Computed values

- the second transition state in the aqueous cleavage of the Si-O bond of Si(OH)2-O in the ring Si(OH)2O(SiH2O) (a cluster model of strained SiO2) by HF with H3PO4, 3 further explicit waters, etchant at 1 mol/L, its parts already together, associative path; at this point: Si-O breaks and H transfer: ωB97M-V/SMD//B3LYP-D4 Wiberg bond order between the central Si and the leaving O 0.35, IAO atomic charge at the Si centre 1.92 e, charge of the departing O atom in the intrinsic atomic orbital basis -0.97 e